First-principles data

compound  space group  system  method  calculated largest spacing between adjacent energy levels near the Fermi level [eV]  calculated energy gap between occupied and unoccupied states [eV]
K4CdCl6  R-3c  Hg substituting for Cd, 1 in 4  HSE06  4.604  4.604
Rb$_3$LaCl$_6$  No. 148  -  r2SCAN+D3(BJ)  5.464  5.464